Simulation summary

Task: estimate the PET-OMat-S (machine-learned potential) result for Hf2Ti5N7 (C2/m) (C2/m configuration, 52% heteroatomic pairs).
Answer: ΔEf -1.8 eV atom⁻¹

Task: estimate the rSCAN result for Ru2Pt2GeSi3 (Pm) (remark: doubtful: it includes the strain energy of another functional's geometry).
Answer: ΔEf -0.6 eV atom⁻¹

Q: What does PET-OMAD-S (machine-learned potential) give for HfSiSe (P4/nmm) (remark: doubtful: it includes the strain energy of another functional's geometry)?
A: The ΔEf is -1.1 eV atom⁻¹.

Q: What does PET-MAD-S 1.6 (machine-learned potential) give for Ga2AlP2Sb (P3m1)?
A: The ΔEf is -0.4 eV atom⁻¹.